First-principles data

Q: What does DFT-r2SCAN give for Sc2Rh4Pd2B in I4/mmm?
A: The bulk modulus is 193 GPa.

Task: estimate the DFT-r2SCAN result for Na2BaSi2O6 in P21.
Answer: bulk modulus 62 GPa